Calculated properties

r2SCAN predicts that TaCr3Cu2S8 (Pmna) has a cohesive energy with spin-orbit coupling of 4.49 eV/atom.
r2SCAN+rVV10 gives IrKCl4 (C2/c) a cohesive energy with spin-orbit coupling of 3.39 eV/atom.
r2SCAN gives Ta2Ca3O8 (Cmce) a cohesive energy with spin-orbit coupling of 6.62 eV/atom.
r2SCAN+rVV10 gives C18H32N8O6PtS4 (P-1) a cohesive energy with spin-orbit coupling of 4.43 eV/atom.
r2SCAN gives Zr3Hf5N2 (Ibam) a cohesive energy with spin-orbit coupling of 6.37 eV/atom.
r2SCAN gives Hf2ON2 (P1) a cohesive energy with spin-orbit coupling of 7.36 eV/atom.
r2SCAN predicts that WZn2CuO6 (P1) has a cohesive energy with spin-orbit coupling of 4.83 eV/atom.
r2SCAN predicts that FeHfH3 (Cmcm) has a cohesive energy with spin-orbit coupling of 3.85 eV/atom.
r2SCAN+rVV10 gives C28H20Cl2F10P2Pt (P-1) a cohesive energy with spin-orbit coupling of 4.96 eV/atom.
r2SCAN gives Li2MgHfO4 (I-4m2) a cohesive energy with spin-orbit coupling of 5.77 eV/atom.
r2SCAN predicts that WMgO4 (I41/amd) has a cohesive energy with spin-orbit coupling of 5.96 eV/atom.
r2SCAN+rVV10 predicts that PtP4F12 (I-43m) has a cohesive energy with spin-orbit coupling of 4.28 eV/atom.
r2SCAN predicts that HfO6S (Pnma) has a cohesive energy with spin-orbit coupling of 5.28 eV/atom.
r2SCAN gives PtRb2ClF3 (Amm2) a cohesive energy with spin-orbit coupling of 3.64 eV/atom.
r2SCAN predicts that ScTaP2 (R3m) has a cohesive energy with spin-orbit coupling of 5.84 eV/atom.
r2SCAN+rVV10 predicts that C26H24Cl6N2O2Pt (P-1) has a cohesive energy with spin-orbit coupling of 4.91 eV/atom.
r2SCAN+rVV10 gives PtK2P2 (Cmcm) a cohesive energy with spin-orbit coupling of 3.52 eV/atom.
r2SCAN gives IrCuCa2O6 (P-1) a cohesive energy with spin-orbit coupling of 4.96 eV/atom.
r2SCAN predicts that WCuO4 (P21/c) has a cohesive energy with spin-orbit coupling of 5.51 eV/atom.
r2SCAN gives Li2IrCuH6 (P-3m1) a cohesive energy with spin-orbit coupling of 3.06 eV/atom.
r2SCAN gives IrZn2CaO6 (C2/c) a cohesive energy with spin-orbit coupling of 4.44 eV/atom.
r2SCAN predicts that IrCa2O4 (Pbca) has a cohesive energy with spin-orbit coupling of 5.39 eV/atom.
r2SCAN predicts that Ir3RhNi2 (C2/c) has a cohesive energy with spin-orbit coupling of 5.59 eV/atom.
r2SCAN+rVV10 predicts that TaLaS4 (I41/amd) has a cohesive energy with spin-orbit coupling of 5.67 eV/atom.
r2SCAN predicts that RhPtLiO4 (Imma) has a cohesive energy with spin-orbit coupling of 4.49 eV/atom.
r2SCAN+rVV10 gives 2H-TaS2 (P63/mmc) a cohesive energy with spin-orbit coupling of 5.88 eV/atom. Experimentally, TaS2 (phase not stated) has a cohesive energy of 5.87 eV per atom.
r2SCAN+rVV10 gives HfRb2S3 (Cmcm) a cohesive energy with spin-orbit coupling of 4.59 eV/atom.
r2SCAN gives TaNb3S6 (P6322) a cohesive energy with spin-orbit coupling of 5.69 eV/atom.
r2SCAN+rVV10 predicts that CuOsCl6 (C2/m) has a cohesive energy with spin-orbit coupling of 3.23 eV/atom.
r2SCAN gives WOs3K2O12 (Cm) a cohesive energy with spin-orbit coupling of 5.30 eV/atom.
r2SCAN+rVV10 gives HNO3XeF2 (Pnma) a cohesive energy with spin-orbit coupling of 2.77 eV/atom.
r2SCAN gives PtRb2O2 (I4/mmm) a cohesive energy with spin-orbit coupling of 3.62 eV/atom.